Calculated properties

compound & space group & case & functional & remark & me* [m₀] \\
\hline
HfTiO4 & P-4m2 & - & PW91 & doubtful & 1.12 \\
triclinic Ba3SrMo4O16 & No. 1 & -0.75% biaxial strain in the (010) plane & DFT-r2SCAN & doubtful & 2.60 \\
tetragonal LuYGa2O6 & No. 123 & - & DFT-PBEsol & - & 0.48 \\
monoclinic HfZr2TiO8 & No. 3 & - & PBEsol+U & - & 0.80 \\
trigonal CdZn3Te4 & No. 156 & +2.4% biaxial strain in the (0001) plane & DFT-r2SCAN & - & 0.14 \\
hexagonal Lu2GaScS6 & No. 187 & - & DFT-PBEsol & - & 0.35 \\
trigonal Hg2Zn2S3Se & No. 156 & - & DFT-r2SCAN & - & 0.08 \\
monoclinic Na2LaYO4 & No. 12 & -2% uniaxial strain along [100] & DFT-r2SCAN & doubtful & 1.10 \\